Simulation summary

rhombohedral Ag2Ga2S3Se [R3m, rhombohedral] was studied in rev-vdW-DF2, where its volume equals 23.9 A^3/atom.